DFT results

According to r2SCAN on HSE06 geometries, yttrium at the hafnium position (Y$_{\mathrm{Hf}}$) in ferroelectric orthorhombic HfO$_{2}$ (charge 0, spin 1/2, about C1 symmetry, nucleus: Hf with 7 O at 2.05 to 2.20 Å, 3.18 Å from the atom with the most spin) (remark: a lower, rearranged state exists; the defect's images may have set the spin's place; the electron may be partly the host's own) has a local spin population from Voronoi analysis of -0.006 electrons.